Simulation summary

We ran MACE-MPA-0 (machine-learned potential) on Na$_3$LiO$_2$ (Pn$\bar{3}$m, No. 224) (remark: doubtful: the cell and its end members may not have kept one structure) and found that its mixing energy relative to Li$_2$O and Na$_2$O in the Fm$\bar{3}$m structure is 89.63 meV per atom.